Computed values

According to DD-PBE0, the N_O defect in a-In-Zn-O (In/Zn = 1/1) (at an O site originally bonded to Zn at 1.97 Å, Zn at 1.98 Å, Zn at 2.02 Å, In at 2.21 Å) (remark: a learned potential made the glass; not checked against measurements, and a related check on crystals missed; one site in one model) has a ΔE for filling V_O with ½N2 (q = 0 → -1, EF = E_CBM, negative if favorable) of 0.10 eV and a ΔE for filling V_O with ½N2 (q = +2 → -1, EF = E_CBM, negative if favorable) of 0.44 eV. At the HSE06 (relaxed in HSE06) level, N_O in amorphous In-Ga-Zn-O (In:Ga:Zn = 3:1:1) (at an O site originally bonded to Zn at 2.00 Å, Zn at 2.06 Å, In at 2.12 Å, In at 2.21 Å) (remark: a learned potential made the glass; not checked against measurements, and a related check on crystals missed; one site in one model) shows a ΔE for filling V_O with ½N2 (q = 0 → -1, EF = E_CBM, negative if favorable) of 0.38 eV and a ΔE for filling V_O with ½N2 (q = +2 → -1, EF = E_CBM, negative if favorable) of 0.65 eV. According to HSE06, F_O in amorphous In-Ga-Zn-O (In:Ga:Zn = 2:1:2) (at an O site originally bonded to Ga at 1.82 Å, Ga at 1.85 Å, Zn at 1.98 Å) (remark: a learned potential made the glass; not checked against measurements; one site in one model) has a ΔE for filling V_O with ½F2 (q = 0 → +1, EF = E_CBM, negative if favorable) of -4.61 eV and a ΔE for filling V_O with ½F2 (q = +2 → +1, EF = E_CBM, negative if favorable) of -4.06 eV. At the HSE06 level, the chlorine-on-oxygen substitutional defect in InGaZnO4 (amorphous, low density, 4.75 g/cm³) (at an O site originally bonded to Zn at 1.95 Å, Zn at 2.00 Å, Zn at 2.05 Å, In at 2.06 Å) (remark: a learned potential made the glass; not checked against measurements; one site in one model; includes a lasting rearrangement of the glass) shows a ΔE for filling V_O with ½Cl2 (q = 0 → +1, EF = E_CBM, negative if favorable) of -1.81 eV and a ΔE for filling V_O with ½Cl2 (q = +2 → +1, EF = E_CBM, negative if favorable) of -2.14 eV. According to HSE06, N_O in amorphous In-Ga-Zn-O (In:Ga:Zn = 1:3:2) (mean over sites) (remark: a learned potential made the glass; not checked against measurements, and a related check on crystals missed) has a ΔE for filling V_O with ½N2 (q = 0 → -1, EF = E_CBM, negative if favorable) of -0.06 eV and a ΔE for filling V_O with ½N2 (q = +2 → -1, EF = E_CBM, negative if favorable) of -0.90 eV. According to HSE06 (relaxed in HSE06), Cl on O's site in amorphous In-Ga-Zn oxide (In:Ga:Zn = 4:1:1) (at an O site originally bonded to Zn at 2.02 Å, In at 2.16 Å, In at 2.16 Å, In at 2.39 Å) (remark: a learned potential made the glass; not checked against measurements; one site in one model) has a ΔE for filling V_O with ½Cl2 (q = 0 → +1, EF = E_CBM, negative if favorable) of -2.35 eV and a ΔE for filling V_O with ½Cl2 (q = +2 → +1, EF = E_CBM, negative if favorable) of -2.01 eV. According to r2SCAN, the F_O defect in a-In-Ga-O (In/Ga = 3/1) (mean over sites) (remark: a learned potential made the glass; not checked against measurements) has a ΔE for filling V_O with ½F2 (q = +2 → +1, EF = E_CBM, negative if favorable) of -4.07 eV. At the HISS level, the N_O defect in a-Ga-Zn-O (Ga/Zn = 5/1) (at an O site originally bonded to Ga at 1.81 Å, Ga at 1.84 Å, Zn at 2.08 Å) (remark: a learned potential made the glass; not checked against measurements, and a related check on crystals missed; one site in one model) shows a ΔE for filling V_O with ½N2 (q = 0 → -1, EF = E_CBM, negative if favorable) of -1.00 eV and a ΔE for filling V_O with ½N2 (q = +2 → -1, EF = E_CBM, negative if favorable) of -2.79 eV. At the HSE06 level, the F_O defect in a-In-Ga-O (In/Ga = 1/1) (mean over sites) (remark: a learned potential made the glass; not checked against measurements; the sites that gave a value needn't be typical) shows a ΔE for filling V_O with ½F2 (q = 0 → +1, EF = E_CBM, negative if favorable) of -4.26 eV and a ΔE for filling V_O with ½F2 (q = +2 → +1, EF = E_CBM, negative if favorable) of -4.41 eV. According to HSE06 (relaxed in HSE06), a single Cl-for-O substitution in amorphous-phase Ga2O3 (at an O site originally bonded to Ga at 1.81 Å, Ga at 1.87 Å, Ga at 1.92 Å) (remark: a learned potential made the glass; not checked against measurements; one site in one model) has a ΔE for filling V_O with ½Cl2 (q = 0 → +1, EF = E_CBM, negative if favorable) of 0.71 eV and a ΔE for filling V_O with ½Cl2 (q = +2 → +1, EF = E_CBM, negative if favorable) of -0.49 eV. At the HSE06 level, F_O in amorphous In-Ga-Zn-O (In:Ga:Zn = 1:1:4) (at an O site originally bonded to Zn at 1.87 Å, Zn at 1.92 Å, Zn at 1.93 Å, In at 2.24 Å) (remark: a learned potential made the glass; not checked against measurements; one site in one model) shows a ΔE for filling V_O with ½F2 (q = 0 → +1, EF = E_CBM, negative if favorable) of -3.66 eV and a ΔE for filling V_O with ½F2 (q = +2 → +1, EF = E_CBM, negative if favorable) of -4.63 eV. According to r2SCAN, F_O in amorphous In-Ga-Zn-O (In:Ga:Zn = 10:1:1) (at an O site originally bonded to In at 2.01 Å, In at 2.12 Å, In at 2.14 Å) (remark: a learned potential made the glass; not checked against measurements; one site in one model) has a ΔE for filling V_O with ½F2 (q = 0 → +1, EF = E_CBM, negative if favorable) of -4.41 eV and a ΔE for filling V_O with ½F2 (q = +2 → +1, EF = E_CBM, negative if favorable) of -4.30 eV. According to HSE06, F on O's site in amorphous In-Ga-Zn oxide (In:Ga:Zn = 1:1:2) (at an O site originally bonded to Ga at 1.84 Å, Ga at 1.88 Å, Zn at 1.97 Å) (remark: a learned potential made the glass; not checked against measurements; one site in one model; includes a lasting rearrangement of the glass) has a ΔE for filling V_O with ½F2 (q = 0 → +1, EF = E_CBM, negative if favorable) of -4.64 eV and a ΔE for filling V_O with ½F2 (q = +2 → +1, EF = E_CBM, negative if favorable) of -3.89 eV. At the DD-PBE0 level, the F_O defect in a-Ga-Zn-O (Ga/Zn = 1/5) (at an O site originally bonded to Ga at 1.80 Å, Ga at 1.82 Å, Zn at 1.96 Å) (remark: a learned potential made the glass; not checked against measurements; one site in one model; a lower form of another sort isn't counted) shows a ΔE for filling V_O with ½F2 (q = 0 → +1, EF = E_CBM, negative if favorable) of -2.90 eV and a ΔE for filling V_O with ½F2 (q = +2 → +1, EF = E_CBM, negative if favorable) of -5.48 eV. At the DD-PBE0 level, the F_O defect in a-Ga-Zn-O (Ga/Zn = 2/1) (at an O site originally bonded to Ga at 1.85 Å, Ga at 2.03 Å, Zn at 2.12 Å, Zn at 2.15 Å) (remark: a learned potential made the glass; not checked against measurements; one site in one model) shows a ΔE for filling V_O with ½F2 (q = 0 → +1, EF = E_CBM, negative if favorable) of -3.78 eV and a ΔE for filling V_O with ½F2 (q = +2 → +1, EF = E_CBM, negative if favorable) of -5.52 eV. According to HSE06, F on O's site in amorphous In-Ga-Zn oxide (In:Ga:Zn = 3:2:1) (at an O site originally bonded to Ga at 1.88 Å, Zn at 2.15 Å, In at 2.17 Å, Ga at 2.25 Å) (remark: a learned potential made the glass; not checked against measurements; one site in one model) has a ΔE for filling V_O with ½F2 (q = 0 → +1, EF = E_CBM, negative if favorable) of -3.96 eV and a ΔE for filling V_O with ½F2 (q = +2 → +1, EF = E_CBM, negative if favorable) of -4.39 eV.